According to GFN1-xTB (tight binding), Ge5Si3 (P3m1, no. 156) (+0.5% (0001) biaxial strain) (remark: without LO-TO splitting) has an ω_max(Γ) of 326 cm^-1.